First-principles data

Compound & Space group & System & Theory & Remark & Result \\
\hline
HfTiBrCl$_{7}$ & P1, triclinic & - & PBE+D3(BJ) & doubtful & direction-averaged hole mass m$_{h}$ (harmonic mean) 1.921 m0 \\
GaAl$_{3}$SbAs$_{3}$ & Amm2, orthorhombic & - & r2SCAN & - & direction-averaged hole mass m$_{h}$ (harmonic mean) 0.218 m0; mixing energy relative to GaAl$_{3}$As$_{4}$ and GaAl$_{3}$Sb$_{4}$ in the Amm2 structure 46.28 meV per atom \\
HfTiS4 & C2/c & sheet, 1 layer & PBE+D3(BJ) & - & direction-averaged hole mass m$_{h}$ (harmonic mean) 0.194 m0 \\
MgCdIn$_{4}$O$_{8}$ & F$\bar{4}$3m, cubic & - & PBEsol+D3(BJ) & doubtful & direction-averaged hole mass m$_{h}$ (harmonic mean) 8.890 m0 \\
In$_{4}$SiGe$_{3}$O$_{14}$ & R$\bar{3}$m, rhombohedral & - & PBE & doubtful & direction-averaged hole mass m$_{h}$ (harmonic mean) 3.940 m0 \\
beta-quartz-type BeF$_{2}$ & - & - & PBEsol & doubtful & direction-averaged hole mass m$_{h}$ (harmonic mean) 4.813 m0 \\
Al$_{12}$P$_{10}$SbAs & Amm2, orthorhombic & - & rev-vdW-DF2 & - & direction-averaged hole mass m$_{h}$ (harmonic mean) 0.399 m0 \\
YScF$_{6}$ & Fm$\bar{3}$m, cubic & - & WC & doubtful & direction-averaged hole mass m$_{h}$ (harmonic mean) 3.973 m0 \\
In2AlGaO6 & Cm & - & PBEsol & doubtful & direction-averaged hole mass m$_{h}$ (harmonic mean) 2.565 m0 \\
ZrGeSi$_{4}$N$_{8}$ & C2/m, monoclinic & - & PBEsol & doubtful & direction-averaged hole mass m$_{h}$ (harmonic mean) 0.646 m0 \\
BiSbSeTe$_{2}$ & Cm, monoclinic & - & PBE & - & direction-averaged hole mass m$_{h}$ (harmonic mean) 0.304 m0 \\
ordered InSe$_{0.75}$S$_{0.25}$ & Pm, monoclinic & - & PBEsol+D3(BJ) & - & direction-averaged hole mass m$_{h}$ (harmonic mean) 0.150 m0 \\
Be$_{3}$ZnO$_{4}$ & Amm2, orthorhombic & - & PBE & - & direction-averaged hole mass m$_{h}$ (harmonic mean) 1.341 m0; Voigt–Reuss–Hill shear modulus 79.76 GPa; isotropic Young's modulus in the Voigt–Reuss–Hill (VRH) scheme 206.5 GPa \\
CdZn$_{3}$Se$_{2}$Te$_{2}$ & Cmm2, orthorhombic & - & PBE+D3(BJ) & - & direction-averaged hole mass m$_{h}$ (harmonic mean) 0.166 m0 \\
Mg$_{2}$CdHg$_{3}$Te$_{6}$ & C2, monoclinic & - & PBE+D3 & - & direction-averaged hole mass m$_{h}$ (harmonic mean) 0.165 m0; mixing energy relative to MgHg$_{2}$Te$_{3}$ and MgCd$_{2}$Te$_{3}$ in the I$\bar{4}$m2 structure -1.078 meV per atom \\
PtS$_{2}$ & P$\bar{3}$m1, trigonal & two-dimensional crystal, 2-layer-thick film & LDA (VWN) & - & direction-averaged hole mass m$_{h}$ (harmonic mean) 0.465 m0 \\
rhombohedral BN & - & two-dimensional crystal, 2-layer-thick film & LDA & - & direction-averaged hole mass m$_{h}$ (harmonic mean) 1.344 m0 \\
CaMg$_{3}$Te$_{8}$ & R$\bar{3}$, rhombohedral & - & PBEsol & - & direction-averaged hole mass m$_{h}$ (harmonic mean) 0.485 m0; mixing energy relative to MgTe$_{2}$ and CaTe$_{2}$ in the Pa$\bar{3}$ structure 6.873 meV per atom \\
K$_{4}$ZnAsP & R3m, rhombohedral & - & r2SCAN & doubtful & direction-averaged hole mass m$_{h}$ (harmonic mean) 2.435 m0 \\
AlSnN$_{2}$Br & I$\bar{4}$m2, tetragonal & - & PBEsol & doubtful & direction-averaged hole mass m$_{h}$ (harmonic mean) 0.950 m0 \\
ordered Hf$_{0.5}$Zr$_{0.5}$Se$_{2}$ & P2/c, monoclinic & two-dimensional crystal, 2-layer-thick film & r²SCAN+D3(BJ) & - & direction-averaged hole mass m$_{h}$ (harmonic mean) 0.201 m0 \\
CaNi$_{2}$O$_{4}$ & I4$_{1}$/a, tetragonal & - & r2SCAN & - & direction-averaged hole mass m$_{h}$ (harmonic mean) 2.084 m0; largest local magnetic moment (spin contribution) 0.849 μ_B \\
Na$_{8}$Ti$_{3}$SnO$_{12}$ & C2, monoclinic & - & WC & doubtful & direction-averaged hole mass m$_{h}$ (harmonic mean) 1.448 m0 \\
ordered Hf$_{0.6}$Zr$_{0.4}$S$_{2}$ & C2/m, monoclinic & - & PBE+D3(BJ) & - & direction-averaged hole mass m$_{h}$ (harmonic mean) 0.641 m0 \\
ScInN2 & P4/mmm & - & PBEsol & doubtful & direction-averaged hole mass m$_{h}$ (harmonic mean) 0.506 m0 \\
Pb$_{3}$SiGe$_{2}$C$_{6}$ & P31m, trigonal & - & PBE & - & direction-averaged hole mass m$_{h}$ (harmonic mean) 0.148 m0; Voigt–Reuss–Hill shear modulus 88.08 GPa; isotropic Young's modulus in the Voigt–Reuss–Hill (VRH) scheme 213.0 GPa; Γ-point frequency of the computational cell's topmost phonon branch 757.2 cm^-1; mixing energy relative to PbSiC$_{2}$ and PbGeC$_{2}$ in the P3m1 structure -5.496 meV per atom \\
SnZrF6 & P2/c & - & LDA & - & direction-averaged hole mass m$_{h}$ (harmonic mean) 1.270 m0 \\
Y$_{4}$S$_{5}$O & P2$_{1}$2$_{1}$2, orthorhombic & - & LDA & - & direction-averaged hole mass m$_{h}$ (harmonic mean) 1.034 m0 \\
Na$_{2}$AgCuI$_{4}$ & P$\bar{4}$2m, tetragonal & - & PBE+D3 & - & direction-averaged hole mass m$_{h}$ (harmonic mean) 1.141 m0; Voigt–Reuss–Hill shear modulus 3.05 GPa; isotropic Young's modulus in the Voigt–Reuss–Hill (VRH) scheme 8.72 GPa \\
ordered W$_{0.5}$Mo$_{0.5}$O$_{3}$ & Pmc2$_{1}$, orthorhombic & two-dimensional crystal, 2-layer-thick film & r²SCAN+rVV10 & - & direction-averaged hole mass m$_{h}$ (harmonic mean) 1.187 m0 \\
WSSe & Cm & sheet, 2 layers & r²SCAN+D3(BJ) & - & direction-averaged hole mass m$_{h}$ (harmonic mean) 1.077 m0 \\
NaLiTaNbO6 & R3 & - & PBEsol & - & direction-averaged hole mass m$_{h}$ (harmonic mean) 2.761 m0; Voigt–Reuss–Hill shear modulus 70.26 GPa; isotropic Young's modulus in the Voigt–Reuss–Hill (VRH) scheme 175.7 GPa; elastic constant C$_{11}$ 212.3 GPa; elastic constant C$_{12}$ 55.04 GPa; elastic constant C$_{13}$ 73.41 GPa \\